Simulation summary

When Sc substituting for V in Mg2VO4 in Fd-3m (1 in 4) is calculated with PBEsol+SOC, the DOS near E<sub>F</sub> (about ±0.4 eV) is 0.281 states/eV per atom, the net spin magnetisation per cell is 1.998 μ_B, the largest on-site spin moment is 0.814 μ_B and the magnitude of the largest atomic orbital magnetic moment is 0.021 μ_B.